Within r2SCAN+U, ZrWO4 (R-3m) (temperature: 300) (remark: without scattering by spins) is found to have a r2SCAN+U Boltzmann-transport lattice thermal conductivity κ_l along the highest-κ direction at 300 K of 17.13 W/m-K, an average lattice thermal conductivity of the isotopically pure crystal at 300 K (BTE, r2SCAN+U) of 16.56 W/m-K, a r2SCAN+U phonon thermal conductivity in the a direction at 300 K from Boltzmann transport theory of 17.13 W/m-K, a lattice thermal conductivity along the b axis at 300 K (BTE, r2SCAN+U) of 17.13 W/m-K and a c-axis lattice thermal conductivity at 300 K from the Boltzmann transport equation with r2SCAN+U of 15.08 W/m-K.
Bi2NiO4 (P4/ncc) (temperature: 300) was studied in r2SCAN+U, where its r2SCAN+U Boltzmann-transport lattice thermal conductivity κ_l along the highest-κ direction at 300 K equals 6.43 W/m-K, its average lattice thermal conductivity of the isotopically pure crystal at 300 K (BTE, r2SCAN+U) equals 6.14 W/m-K, its r2SCAN+U BTE 4ph share of heat-carrying phonon scattering at T = 300 K equals 6.3 %, its mean free path at which the normalized cumulative κ_ph reaches 0.5 at 300 K in r²SCAN+U BTE calculations equals 79.3 nm, its r2SCAN+U phonon thermal conductivity in the a direction at 300 K from Boltzmann transport theory equals 5.97 W/m-K and its lattice thermal conductivity along the b axis at 300 K (BTE, r2SCAN+U) equals 5.97 W/m-K.
Within r2SCAN+U, LiMgCr(PO4)2 (Cm) (temperature: 300) (remark: without scattering by spins) is found to have a r2SCAN+U Boltzmann-transport lattice thermal conductivity κ_l along the highest-κ direction at 300 K of 11.33 W/m-K, an average lattice thermal conductivity of the isotopically pure crystal at 300 K (BTE, r2SCAN+U) of 9.52 W/m-K, a r2SCAN+U phonon thermal conductivity in the a direction at 300 K from Boltzmann transport theory of 10.53 W/m-K, a lattice thermal conductivity along the b axis at 300 K (BTE, r2SCAN+U) of 11.33 W/m-K and a c-axis lattice thermal conductivity at 300 K from the Boltzmann transport equation with r2SCAN+U of 6.51 W/m-K.
MgMn(BO3)2 (R-3) (temperature: 300) was studied in r2SCAN+U (remark: without scattering by spins), where its r2SCAN+U Boltzmann-transport lattice thermal conductivity κ_l along the highest-κ direction at 300 K equals 26.84 W/m-K, its average lattice thermal conductivity of the isotopically pure crystal at 300 K (BTE, r2SCAN+U) equals 23.55 W/m-K, its r2SCAN+U phonon thermal conductivity in the a direction at 300 K from Boltzmann transport theory equals 26.84 W/m-K, its lattice thermal conductivity along the b axis at 300 K (BTE, r2SCAN+U) equals 26.84 W/m-K and its c-axis lattice thermal conductivity at 300 K from the Boltzmann transport equation with r2SCAN+U equals 15.25 W/m-K.
Ca5Zn4V6O24 (I4122) (temperature: 300) was studied in r2SCAN+U, where its r2SCAN+U Boltzmann-transport lattice thermal conductivity κ_l along the highest-κ direction at 300 K equals 2.35 W/m-K, its average lattice thermal conductivity of the isotopically pure crystal at 300 K (BTE, r2SCAN+U) equals 2.21 W/m-K, its r2SCAN+U BTE 4ph share of heat-carrying phonon scattering at T = 300 K equals 5.3 %, its mean free path at which the normalized cumulative κ_ph reaches 0.5 at 300 K in r²SCAN+U BTE calculations equals 30.7 nm, its r2SCAN+U phonon thermal conductivity in the a direction at 300 K from Boltzmann transport theory equals 2.35 W/m-K and its lattice thermal conductivity along the b axis at 300 K (BTE, r2SCAN+U) equals 2.35 W/m-K.
Within r2SCAN+U, MgVO2 (R-3m) (temperature: 300) (remark: without scattering by spins) is found to have a r2SCAN+U Boltzmann-transport lattice thermal conductivity κ_l along the highest-κ direction at 300 K of 40.40 W/m-K, an average lattice thermal conductivity of the isotopically pure crystal at 300 K (BTE, r2SCAN+U) of 39.09 W/m-K, a r2SCAN+U phonon thermal conductivity in the a direction at 300 K from Boltzmann transport theory of 40.40 W/m-K, a lattice thermal conductivity along the b axis at 300 K (BTE, r2SCAN+U) of 40.40 W/m-K and a c-axis lattice thermal conductivity at 300 K from the Boltzmann transport equation with r2SCAN+U of 30.73 W/m-K.
Within r2SCAN+U, 2H-CuAlO2 (P63/mmc) (temperature: 300, grain: 20) is found to have a r2SCAN+U Boltzmann-transport lattice thermal conductivity κ_l along the highest-κ direction at 300 K of 79.43 W/m-K, an average lattice thermal conductivity of the isotopically pure crystal at 300 K (BTE, r2SCAN+U) of 64.21 W/m-K, a r2SCAN+U BTE 4ph share of heat-carrying phonon scattering at T = 300 K of 7.5 %, a mean free path at which the normalized cumulative κ_ph reaches 0.5 at 300 K in r²SCAN+U BTE calculations of 71.3 nm, a r2SCAN+U phonon thermal conductivity in the a direction at 300 K from Boltzmann transport theory of 54.93 W/m-K and a lattice thermal conductivity along the b axis at 300 K (BTE, r2SCAN+U) of 54.93 W/m-K. Experimentally, CuAlO2 (delafossite, R-3m) has a thermal conductivity of 3.5 W/(m K) (298 K, bulk material).
WBO4 (I41/amd) (temperature: 300) was studied in r2SCAN+U (remark: without scattering by spins), where its r2SCAN+U Boltzmann-transport lattice thermal conductivity κ_l along the highest-κ direction at 300 K equals 57.09 W/m-K, its average lattice thermal conductivity of the isotopically pure crystal at 300 K (BTE, r2SCAN+U) equals 45.92 W/m-K, its r2SCAN+U phonon thermal conductivity in the a direction at 300 K from Boltzmann transport theory equals 39.33 W/m-K, its lattice thermal conductivity along the b axis at 300 K (BTE, r2SCAN+U) equals 39.33 W/m-K and its c-axis lattice thermal conductivity at 300 K from the Boltzmann transport equation with r2SCAN+U equals 57.09 W/m-K.
Within r2SCAN+U, Pb3Zn3W2O12 (Ia-3d) (temperature: 300) is found to have a r2SCAN+U Boltzmann-transport lattice thermal conductivity κ_l along the highest-κ direction at 300 K of 1.09 W/m-K, an average lattice thermal conductivity of the isotopically pure crystal at 300 K (BTE, r2SCAN+U) of 1.10 W/m-K, a r2SCAN+U BTE 4ph share of heat-carrying phonon scattering at T = 300 K of 21.7 %, a mean free path at which the normalized cumulative κ_ph reaches 0.5 at 300 K in r²SCAN+U BTE calculations of 1.2 nm, a r2SCAN+U phonon thermal conductivity in the a direction at 300 K from Boltzmann transport theory of 1.09 W/m-K and a lattice thermal conductivity along the b axis at 300 K (BTE, r2SCAN+U) of 1.09 W/m-K.
Sr2AgCu2V3O12 (I41/a) (temperature: 300) was studied in r2SCAN+U (remark: without scattering by spins), where its r2SCAN+U Boltzmann-transport lattice thermal conductivity κ_l along the highest-κ direction at 300 K equals 1.19 W/m-K, its average lattice thermal conductivity of the isotopically pure crystal at 300 K (BTE, r2SCAN+U) equals 1.12 W/m-K, its r2SCAN+U phonon thermal conductivity in the a direction at 300 K from Boltzmann transport theory equals 1.19 W/m-K, its lattice thermal conductivity along the b axis at 300 K (BTE, r2SCAN+U) equals 1.19 W/m-K and its c-axis lattice thermal conductivity at 300 K from the Boltzmann transport equation with r2SCAN+U equals 0.97 W/m-K.
CuPtO2 (Pmna) (temperature: 300) was studied in r2SCAN+U (remark: without scattering by spins), where its r2SCAN+U Boltzmann-transport lattice thermal conductivity κ_l along the highest-κ direction at 300 K equals 57.60 W/m-K, its average lattice thermal conductivity of the isotopically pure crystal at 300 K (BTE, r2SCAN+U) equals 52.71 W/m-K, its r2SCAN+U phonon thermal conductivity in the a direction at 300 K from Boltzmann transport theory equals 57.60 W/m-K, its lattice thermal conductivity along the b axis at 300 K (BTE, r2SCAN+U) equals 42.18 W/m-K and its c-axis lattice thermal conductivity at 300 K from the Boltzmann transport equation with r2SCAN+U equals 54.89 W/m-K.
Within r2SCAN+U, Cr5O12 (R-3) (temperature: 300) (remark: without scattering by spins) is found to have a r2SCAN+U Boltzmann-transport lattice thermal conductivity κ_l along the highest-κ direction at 300 K of 1.22 W/m-K, an average lattice thermal conductivity of the isotopically pure crystal at 300 K (BTE, r2SCAN+U) of 1.21 W/m-K, a r2SCAN+U phonon thermal conductivity in the a direction at 300 K from Boltzmann transport theory of 1.20 W/m-K, a lattice thermal conductivity along the b axis at 300 K (BTE, r2SCAN+U) of 1.20 W/m-K and a c-axis lattice thermal conductivity at 300 K from the Boltzmann transport equation with r2SCAN+U of 1.22 W/m-K.
Within r2SCAN+U, delafossite CuCoO2 (R-3m) (temperature: 300) is found to have a r2SCAN+U Boltzmann-transport lattice thermal conductivity κ_l along the highest-κ direction at 300 K of 119.92 W/m-K, an average lattice thermal conductivity of the isotopically pure crystal at 300 K (BTE, r2SCAN+U) of 120.44 W/m-K, a r2SCAN+U BTE 4ph share of heat-carrying phonon scattering at T = 300 K of 12.2 %, a mean free path at which the normalized cumulative κ_ph reaches 0.5 at 300 K in r²SCAN+U BTE calculations of 139.6 nm, a r2SCAN+U phonon thermal conductivity in the a direction at 300 K from Boltzmann transport theory of 119.92 W/m-K and a lattice thermal conductivity along the b axis at 300 K (BTE, r2SCAN+U) of 119.92 W/m-K.
2H delafossite copper indium oxide (temperature: 300, grain: 50) was studied in r2SCAN+U, where its r2SCAN+U Boltzmann-transport lattice thermal conductivity κ_l along the highest-κ direction at 300 K equals 40.55 W/m-K, its average lattice thermal conductivity of the isotopically pure crystal at 300 K (BTE, r2SCAN+U) equals 31.88 W/m-K, its r2SCAN+U BTE 4ph share of heat-carrying phonon scattering at T = 300 K equals 9.0 %, its mean free path at which the normalized cumulative κ_ph reaches 0.5 at 300 K in r²SCAN+U BTE calculations equals 187.4 nm, its r2SCAN+U phonon thermal conductivity in the a direction at 300 K from Boltzmann transport theory equals 26.43 W/m-K and its lattice thermal conductivity along the b axis at 300 K (BTE, r2SCAN+U) equals 26.43 W/m-K.
Mg4NiO5 (R-3m) (temperature: 300) was studied in r2SCAN+U (remark: without scattering by spins), where its r2SCAN+U Boltzmann-transport lattice thermal conductivity κ_l along the highest-κ direction at 300 K equals 28.14 W/m-K, its average lattice thermal conductivity of the isotopically pure crystal at 300 K (BTE, r2SCAN+U) equals 25.89 W/m-K, its r2SCAN+U phonon thermal conductivity in the a direction at 300 K from Boltzmann transport theory equals 28.14 W/m-K, its lattice thermal conductivity along the b axis at 300 K (BTE, r2SCAN+U) equals 28.14 W/m-K and its c-axis lattice thermal conductivity at 300 K from the Boltzmann transport equation with r2SCAN+U equals 15.62 W/m-K.
BeMnO2 (I-42d) (temperature: 300) was studied in r2SCAN+U (remark: without scattering by spins), where its r2SCAN+U Boltzmann-transport lattice thermal conductivity κ_l along the highest-κ direction at 300 K equals 24.50 W/m-K, its average lattice thermal conductivity of the isotopically pure crystal at 300 K (BTE, r2SCAN+U) equals 22.91 W/m-K, its r2SCAN+U phonon thermal conductivity in the a direction at 300 K from Boltzmann transport theory equals 24.50 W/m-K, its lattice thermal conductivity along the b axis at 300 K (BTE, r2SCAN+U) equals 24.50 W/m-K and its c-axis lattice thermal conductivity at 300 K from the Boltzmann transport equation with r2SCAN+U equals 19.70 W/m-K.
NiPtO3 (R-3) (temperature: 300) was studied in r2SCAN+U (remark: without scattering by spins), where its r2SCAN+U Boltzmann-transport lattice thermal conductivity κ_l along the highest-κ direction at 300 K equals 29.94 W/m-K, its average lattice thermal conductivity of the isotopically pure crystal at 300 K (BTE, r2SCAN+U) equals 26.59 W/m-K, its r2SCAN+U phonon thermal conductivity in the a direction at 300 K from Boltzmann transport theory equals 29.94 W/m-K, its lattice thermal conductivity along the b axis at 300 K (BTE, r2SCAN+U) equals 29.94 W/m-K and its c-axis lattice thermal conductivity at 300 K from the Boltzmann transport equation with r2SCAN+U equals 18.83 W/m-K.
NiCoO2 (R-3m) (temperature: 300, grain: 20) was studied in r2SCAN+U (remark: without scattering by spins), where its r2SCAN+U Boltzmann-transport lattice thermal conductivity κ_l along the highest-κ direction at 300 K equals 26.79 W/m-K, its average lattice thermal conductivity of the isotopically pure crystal at 300 K (BTE, r2SCAN+U) equals 24.66 W/m-K, its r2SCAN+U phonon thermal conductivity in the a direction at 300 K from Boltzmann transport theory equals 23.00 W/m-K, its lattice thermal conductivity along the b axis at 300 K (BTE, r2SCAN+U) equals 23.00 W/m-K and its c-axis lattice thermal conductivity at 300 K from the Boltzmann transport equation with r2SCAN+U equals 26.79 W/m-K.
Within r2SCAN+U, Mg4VO5 (I4/mmm) (temperature: 300) (remark: without scattering by spins) is found to have a r2SCAN+U Boltzmann-transport lattice thermal conductivity κ_l along the highest-κ direction at 300 K of 35.91 W/m-K, an average lattice thermal conductivity of the isotopically pure crystal at 300 K (BTE, r2SCAN+U) of 33.50 W/m-K, a r2SCAN+U phonon thermal conductivity in the a direction at 300 K from Boltzmann transport theory of 35.91 W/m-K, a lattice thermal conductivity along the b axis at 300 K (BTE, r2SCAN+U) of 35.91 W/m-K and a c-axis lattice thermal conductivity at 300 K from the Boltzmann transport equation with r2SCAN+U of 23.38 W/m-K.
Within r2SCAN+U, CuO (copper(II) oxide) (P42/mmc) (temperature: 300) (remark: without scattering by spins) is found to have a r2SCAN+U Boltzmann-transport lattice thermal conductivity κ_l along the highest-κ direction at 300 K of 68.66 W/m-K, an average lattice thermal conductivity of the isotopically pure crystal at 300 K (BTE, r2SCAN+U) of 58.31 W/m-K, a r2SCAN+U phonon thermal conductivity in the a direction at 300 K from Boltzmann transport theory of 68.66 W/m-K, a lattice thermal conductivity along the b axis at 300 K (BTE, r2SCAN+U) of 68.66 W/m-K and a c-axis lattice thermal conductivity at 300 K from the Boltzmann transport equation with r2SCAN+U of 32.59 W/m-K. Experiment gives CuO (C2/c) a thermal conductivity of 17.7 W/(m K) (ceramic, 311 K, bulk density 6.76 g/cm3) and a thermal conductivity of 13.5 W/(m K) (298 K).
Within r2SCAN+U, NiCr2GeO6 (R3) (temperature: 300) (remark: without scattering by spins) is found to have a r2SCAN+U Boltzmann-transport lattice thermal conductivity κ_l along the highest-κ direction at 300 K of 23.98 W/m-K, an average lattice thermal conductivity of the isotopically pure crystal at 300 K (BTE, r2SCAN+U) of 24.27 W/m-K, a r2SCAN+U phonon thermal conductivity in the a direction at 300 K from Boltzmann transport theory of 23.61 W/m-K, a lattice thermal conductivity along the b axis at 300 K (BTE, r2SCAN+U) of 23.61 W/m-K and a c-axis lattice thermal conductivity at 300 K from the Boltzmann transport equation with r2SCAN+U of 23.98 W/m-K.
Ni2TaBO6 (Pnma) (temperature: 300) was studied in r2SCAN+U (remark: without scattering by spins), where its r2SCAN+U Boltzmann-transport lattice thermal conductivity κ_l along the highest-κ direction at 300 K equals 9.67 W/m-K, its average lattice thermal conductivity of the isotopically pure crystal at 300 K (BTE, r2SCAN+U) equals 8.83 W/m-K, its r2SCAN+U phonon thermal conductivity in the a direction at 300 K from Boltzmann transport theory equals 9.67 W/m-K, its lattice thermal conductivity along the b axis at 300 K (BTE, r2SCAN+U) equals 8.62 W/m-K and its c-axis lattice thermal conductivity at 300 K from the Boltzmann transport equation with r2SCAN+U equals 7.87 W/m-K.
Within r2SCAN+U, BaCu14O8 (F222) (temperature: 300) is found to have a r2SCAN+U Boltzmann-transport lattice thermal conductivity κ_l along the highest-κ direction at 300 K of 1.43 W/m-K, an average lattice thermal conductivity of the isotopically pure crystal at 300 K (BTE, r2SCAN+U) of 1.08 W/m-K, a r2SCAN+U BTE 4ph share of heat-carrying phonon scattering at T = 300 K of 19.9 %, a mean free path at which the normalized cumulative κ_ph reaches 0.5 at 300 K in r²SCAN+U BTE calculations of 3.4 nm, a r2SCAN+U phonon thermal conductivity in the a direction at 300 K from Boltzmann transport theory of 0.78 W/m-K and a lattice thermal conductivity along the b axis at 300 K (BTE, r2SCAN+U) of 1.02 W/m-K.
Within r2SCAN+U, NiO2 (nickel dioxide) (Fd-3m) (temperature: 300) is found to have a r2SCAN+U Boltzmann-transport lattice thermal conductivity κ_l along the highest-κ direction at 300 K of 96.03 W/m-K, an average lattice thermal conductivity of the isotopically pure crystal at 300 K (BTE, r2SCAN+U) of 106.68 W/m-K, a r2SCAN+U BTE 4ph share of heat-carrying phonon scattering at T = 300 K of 2.0 %, a mean free path at which the normalized cumulative κ_ph reaches 0.5 at 300 K in r²SCAN+U BTE calculations of 199.0 nm, a r2SCAN+U phonon thermal conductivity in the a direction at 300 K from Boltzmann transport theory of 96.03 W/m-K and a lattice thermal conductivity along the b axis at 300 K (BTE, r2SCAN+U) of 96.03 W/m-K.